{"compound": "Sr2RhTiO6", "space_group": "Fm-3m, #225", "method": "DFT (r2SCAN)", "Im ε_inter at ħω = 3 eV": 5.5, "Im ε_inter at ħω = 5 eV": 7.4}
{"compound": "C7H9Cl4Hg2NO", "space_group": "P-1", "method": "r²SCAN+rVV10", "elastic constant C11 [GPa]": 22.3, "elastic constant C12 [GPa]": 13.8, "elastic constant C13 [GPa]": 11.1, "elastic constant C22 [GPa]": 29.8, "elastic constant C23 [GPa]": 12.1, "elastic constant C33 [GPa]": 23.3}
{"compound": "CsAcSnS4", "space_group": "P21/m, #11", "method": "r²SCAN+rVV10", "formation energy from the elements [eV atom⁻¹]": -1.54}
{"compound": "SrLa4Sb5", "space_group": "Immm, #71", "method": "r²SCAN+rVV10", "unscreened Drude plasma energy [eV]": 2.20, "smallest principal value of unscreened ħω_p [eV]": 1.83, "lowest bulk plasmon energy [eV]": 9.55, "absorptance averaged over the solar spectrum in the opaque limit [%]": 65, "visible transmittance T_vis at a film thickness of 10 nm [%]": 50, "spectral extent of optical hyperbolicity [eV]": 0.00}